At the r²SCAN level, trigonal Sn₂CaTe₃ (P3̄m1, trigonal) (under biaxial strain of -1% in the (0001) plane) shows a hole effective mass (harmonic mean over directions) of 0.123 m_0, an E_strained − E_unstrained of 1.405 meV per atom and a direction-averaged in-plane stress σip (positive for tension) of -0.675 GPa.
At the rev-vdW-DF2 level, cubic TeF₆ (tellurium hexafluoride) (Im3̄m, cubic) (P = 6 GPa) (remark: doubtful) shows a hole effective mass (harmonic mean over directions) of 4.466 m_0.